Compound & Symmetry & Case & Functional & Result \\
\hline
Ge5Te6 & Cc & temperature: 300 & Boltzmann equation in PET-MAD, on a structure that the potential relaxed and DFT didn't & MLIP-BTE fraction of phonon thermal conductivity arising from intermode tunneling at 300 K 48.94 %; MLIP-BTE ratio of four-phonon to total scattering for heat-conducting modes at T = 300 K 12.9 %; phonon mean free path at 50% cumulative lattice thermal conductivity at 300 K (BTE, machine-learning potential) 4.7 nm; MLIP lattice thermal conductivity in the a direction at 300 K from the phonon BTE 0.25 W/m·K; κ_ph,b (300 K, MLIP + BTE) 0.20 W/m·K; c-axis lattice thermal conductivity at 300 K from the Boltzmann transport equation with a machine-learned potential 0.25 W/m·K \\
tetrafluorophosphorane (PHF4) & Fmm2, No. 42 & - & BSE on r2SCAN & X-ray linear dichroism (XLD) at the phosphorus K edge 1.59 Mb; redshift of the first phosphorus K-edge peak from the conduction band onset by the Bethe-Salpeter equation 6.4 eV \\
ZnV2O4 & Fd-3m, No. 227 & temperature: 300 & Boltzmann equation in PET-OMat, on a structure that the potential relaxed and DFT didn't & MLIP-BTE fraction of phonon thermal conductivity arising from intermode tunneling at 300 K 4.25 %; MLIP-BTE ratio of four-phonon to total scattering for heat-conducting modes at T = 300 K 4.3 %; phonon mean free path at 50% cumulative lattice thermal conductivity at 300 K (BTE, machine-learning potential) 67.2 nm; MLIP lattice thermal conductivity in the a direction at 300 K from the phonon BTE 17.39 W/m·K; κ_ph,b (300 K, MLIP + BTE) 17.39 W/m·K; c-axis lattice thermal conductivity at 300 K from the Boltzmann transport equation with a machine-learned potential 17.39 W/m·K \\
W2Be2C3 & P6_3/mmc, No. 194 & - & r2SCAN meta-GGA & net magnetization 0.00 μB/atom \\
AlSBr & P2_13, No. 198 & - & r2SCAN meta-GGA & mass per unit volume 2.75 g/cc; ΔE vs. competing phases 37 meV per atom; cohesive energy of the solid 3.87 eV per atom \\
CuMg2AlS4 & Pmn2_1, No. 31 & - & r2SCAN meta-GGA & max. k_t² 2.1 %; maximum longitudinal piezoelectric coefficient d_33 5.8 pC/N; maximum longitudinal piezoelectric stress coefficient 0.41 C m⁻²; max. clamped-film piezoelectric constant e31,f 0.40 C m⁻²; piezoelectric voltage coefficient g_33 along the direction of its maximum 85.2 mV m/N; highest thin-film figure of merit for energy harvesting (e31,f²/ε) 2.5 GPa \\
AlCrP2O2N4 & Cm, No. 8 & - & r2SCAN meta-GGA & ΔH_f -1.38 eV per atom \\
HfNb6Mo5 & P3m1, No. 156 & - & linear response in r2SCAN & λ_ep 0.68 \\